Computed values

crystal, system, functional, remark, quadrupole coupling constant C_Q of ¹¹⁵In [MHz]
amorphous indium gallium oxide with an atomic In:Ga ratio of 2:1, "In atom (bonded to 6 O; 3.87 Å from the defect) at an O vacancy (charge +2; the missing O was bonded to 2 In and 1 Ga; nearest metals Ga at 2.0 Å, In at 2.3 Å, In at 2.6 Å, Ga at 2.9 Å and Ga at 3.7 Å)", LAK on r2SCAN geometries, "such values missed their lab check, which had only other elements; a learned potential made the glass", -221